First-principles data

With HSE06, we obtain for Y2AgAuS4 [Pm, #6] (remark: doubtful: the cell and its end members may not have kept one structure) an energy of mixing from YAgS2 and YAuS2 in the P2/m structure of 2.393 meV/atom.